Calculated properties

diamond-cubic Ge (Fd-3m), Al on Ge's site, at the measured lattice, charge -1, Td symmetry, atom: the defect's Al, with 4 Ge as neighbours | r2SCAN meta-GGA | single-atom (Einstein) wavenumber (stiffest axis, with all other atoms held): 338 cm-1 | single-atom (Einstein) wavenumber (middle axis, with all other atoms held): 337 cm-1 | single-atom (Einstein) wavenumber (softest axis, with all other atoms held): 336 cm-1
the gas-phase ligand exchange MoF5 + SiH2Cl2 → MoHF4 + SiHCl2F | PBE0-D3(BJ)//ωB97X-D3(BJ) (ωB97X-V for some structures) (remark: not checked against measurements) | activation enthalpy at 298 K (from separated reactants, doublet path): 32.4 kJ/mol
monoclinic hafnium(IV) oxide (P21/c, monoclinic), strontium dopant on a hafnium site paired with a carbon dopant on an oxygen site (Sr_Hf–C_O), in its lowest form at each charge | DD-r²SCAN (remark: not checked against measurements) | relaxation volume (charge -2, Fermi level at the valence band top): 17.6 Å³ | relaxation volume (charge -2, Fermi level at the conduction band bottom): 15.1 Å³ | slope of the formation energy with tensile biaxial strain in the (001) plane (charge -2, Fermi level at the valence band top): -342 meV/% | slope of the formation energy with tensile strain under uniaxial stress along [100] (charge -2, Fermi level at the valence band top): -97 meV/%
elemental rhodium (Fm-3m, cubic), random substitution of rhodium by magnesium, 12.0 per 100 lattice sites | LDA on PBEsol geometries | density of states at the Fermi level: 1.2 states/(eV atom)
a shorted capacitor of wurtzite Al0.67Sc0.33N (0001) between Ti-ended TiN(111) electrodes, 8 cation planes thick, ordered alloy with zigzag chains of the rarer cation, rock-salt TiN strained to fit the film, abrupt single-domain model, with Al in place of all the outermost cations at its top interface | PBEsol with a finer k-mesh on r²SCAN+rVV10 geometries (remark: not checked against measurements; the electrode is strained by up to 5.6%) | energy difference between the polarities (polarized up minus down): 0.13 J/m²
amorphous oxide of Ga and Zn in the atomic ratio 1:5, Zn atom (bonded to 4 O at 1.98 to 2.12 Å), defect-free, quenched sample 3 | r²SCAN with semicore states (remark: such values missed their lab check; a learned potential made the glass) | quadrupole coupling C_Q of ⁶⁷Zn: -23.2 MHz
HF-induced Si–Si bond scission in the silicon model cluster SiF3–Si(OH)3 in the aqueous phase, 3 further explicit waters, etchant at 1 mol/L, associative path | PBE0-D3(BJ)/SMD//B3LYP-D4 (remark: this method missed its lab check) | Gibbs energy barrier at 25 °C (largest rise from the reactants or any minimum reached first, even off the path): 100.9 kJ/mol | log10 of the Eyring rate per bond in s⁻¹ (25 °C, 1 mol/L of etchant): -4.9
O-adsorbed InP(110) (θ = 2.0 O/nm², initially adsorbate-free surface), reaction O(g) → O(surface), 1.47 nm² cell | RPBE//r²SCAN+rVV10 (remark: r2SCAN+rVV10 missed its lab check on metals; a rebuilt layer, which a real surface needn't reach) | mean reaction energy (from zero up to this coverage): -5.36 eV
pre-reactive complex for gas-phase ligand exchange between WH3Cl3 and AlH3 to form WH4Cl2 and AlH2Cl, singlet | PBE0-D3(BJ)//ωB97X-D3(BJ) (remark: not checked against measurements) | enthalpy at 298 K relative to the separated reactants: -125.6 kJ/mol
amorphous oxide of In and Zn in the atomic ratio 1:3, O atom (bonded to 4 Zn; 3.77 Å from the defect) at interstitial H (charge +1; as a hydroxyl; nearest metals Zn at 2.4 Å, Zn at 2.4 Å, Zn at 2.6 Å, Zn at 2.6 Å and In at 2.6 Å) | LAK on r²SCAN geometries (remark: such values missed their lab check; a learned potential made the glass) | quadrupole coupling C_Q of ¹⁷O: -1.32 MHz
amorphous In-Ga oxide (In:Ga = 2:1), O atom (bonded to 2 In and 1 Ga; to 3 In and 1 Ga without the defect; 3.43 Å from the defect) at interstitial H (charge +1; as a hydroxyl; nearest metals In at 2.3 Å, In at 2.5 Å, In at 2.8 Å, In at 2.8 Å and In at 2.8 Å) | r2SCAN meta-GGA (remark: such values missed their lab check; a learned potential made the glass) | quadrupole coupling C_Q of ¹⁷O: 4.89 MHz | field-gradient asymmetry η: 0.16
atomic Au on a single PtS2 sheet (1T polytype, isolated adatom) | DFT (PBEsol) (remark: the same calculation in r2SCAN+rVV10 missed its lab check on barriers) | hopping diffusion barrier in the easiest direction: 0.250 eV
fully OH-covered Si-face 4H-SiC(0001) surface (one OH on each surface Si), band of the O-H stretch of weakly hydrogen-bonded OH bonded to Hf and Si (one mode per cell) at the reacting site after the step O-H* + HfCl4 → O-HfCl3* + HCl, 1.0 nm² cell | r²SCAN+rVV10 (remark: an idealized termination; the product may have lower forms; rough for a hydrogen-bonded group) | anharmonic wavenumber (Morse estimate): 3385 cm-1
VSi2 (P6222), Br trapped at a vacancy of Si, Br next to 5 V and 9 Si, including the vacancy's formation, Br taken from Br2 gas, removed Si referred to the pure element | r2SCAN meta-GGA (remark: not checked against measurements) | solution energy (without zero-point energy): 3.52 eV | solution energy (with zero-point energy): 3.55 eV
substitutional Mg at the Σ5(310)[001] symmetric tilt grain boundary in fcc Cu, one Mg atom per 0.20 nm² of boundary, pulled along its normal at 0 K with the lateral lattice held, 40-site bicrystal 3.6 Å across at its narrowest with boundaries 12 Å apart | DFT (PBEsol) (remark: not checked against measurements) | change in the ideal tensile strength from the clean boundary's: -12.6 %
amorphous multicomponent oxide with In, Ga and Zn cations in a mole ratio of 2:3:1, O atom (neighbours Zn at 1.96 Å (which has 4 O), Ga at 2.03 Å (5 O), In at 2.11 Å (6 O), In at 2.33 Å (6 O)), defect-free, quenched sample 6, 1 eV broadening, energy scale calibrated to ZnO's measured peak | LAK with a full core hole on r²SCAN geometries (remark: such values missed their lab check; a learned potential made the glass) | onset of the O K-edge absorption (where the cross-section reaches 0.25 Mb): 531.93 eV | centroid of the O K-edge absorption (over 528 to 548 eV): 538.49 eV | peak energy of the O K-edge absorption (1st of 3 peaks): 533.7 eV | peak energy of the O K-edge absorption (2nd of 3 peaks): 536.4 eV | peak energy of the O K-edge absorption (3rd of 3 peaks): 544.5 eV
amorphous oxide of In and Ga in the atomic ratio 1:5, Ga atom (bonded to 5 O at 1.85 to 2.07 Å), defect-free, quenched sample 8 | r²SCAN with semicore states (remark: such values missed their lab check; a learned potential made the glass) | quadrupole coupling C_Q of ⁷¹Ga: -15.6 MHz
gallium monoarsenide (F-43m, cubic), As-core undissociated 60° dislocation with Si on the Ga site,, Burgers vector 1/2⟨110⟩, line along ⟨110⟩, glide plane (111), core structure: glide set, with a 5/7 ring and a single period, one defect per 16.0 Å of line | r2SCAN meta-GGA | distance from Si to its nearest atom (in the bulk, charge +1): 2.40 Å | Löwdin charge of Si (in the bulk, charge +1): 0.38 e
HCOOH on hydroxylated β-Ga2O3(010) with 5.8 μ1-OH and 5.8 bridging OH per nm², coverage 0.73 per nm², intact | RPBE-D3//r²SCAN+rVV10 (remark: not checked against measurements; partly dissociated, with a bond stretched by over 18%; at best metastable, as a reacted form is lower in r2SCAN+rVV10) | adsorption energy (negative if bound): -0.92 eV
(CH3)2NNH2* → N(CH3)2* + NH2* on NH-precovered Ir(111) (7.8 NH/nm²), 1.03 nm² cell | r²SCAN+rVV10//rev-vdW-DF2 (remark: the same calculation in rev-vdW-DF2 missed its lab check on clean surfaces' barriers; the layer has a lower arrangement that the search missed; it binds differently on the clean surface) | energy of the transition state less that on the clean surface, both relative to the gas: 1.54 eV
LaAlO3 in the amorphous state, reaction Al-O + CH3OH → Al-OCH3 + H-O of one molecule with one Al-O bond, at one 1.81 Å bond picked as typical, with the attacked Al bonded to 4 O, and the leaving O to 2 Al and 2 La at angles of 94°, 97° and 158° to the bond | r²SCAN+rVV10 (remark: this method missed its lab check on reaction energies; a learned potential made the glass; other bonds change too; the search is unsure in glasses with a metal; the attacked bond doesn't fully break) | reaction energy (from the free gas and the empty glass, negative if favourable): 1.87 eV
additional O atom in a-Ni55W45, in one cell, at the highest saddle of the easiest endless path, with nearby atoms W 1.99, W 2.00, W 2.03, Ni 2.28, W 2.39 Å away | r2SCAN meta-GGA (remark: a learned potential made the glass) | Bader charge of O: -1.21 e | rough partial volume of O: 7.7 Å³ | largest displacement of a host atom (one of Ni): 0.87 Å
gaseous ZnMe(CF3), name: methyl(trifluoromethyl)zinc | G0W0@ωB97X-D3(BJ)//ωB97X-D3(BJ) (remark: not checked against measurements) | binding energy of occupied level 8 (counted from the highest, with levels of like energy grouped): 17.9 eV | binding energy of occupied level 9 (counted from the highest, with levels of like energy grouped): 18.9 eV | binding energy of occupied level 10 (counted from the highest, with levels of like energy grouped): 19.3 eV | binding energy of occupied level 11 (counted from the highest, with levels of like energy grouped): 22.5 eV | binding energy of occupied level 12 (counted from the highest, with levels of like energy grouped): 22.7 eV | binding energy of occupied level 13 (counted from the highest, with levels of like energy grouped): 37.3 eV
CH3CH2NH2 on the Co/Si-terminated (110) surface of CoSi2 | rev-vdW-DF2 (remark: this method missed its lab check) | adsorption energy (negative if bound): -1.26 eV | formation energy (against CH4(g), NH3(g) and H2(g)): 0.32 eV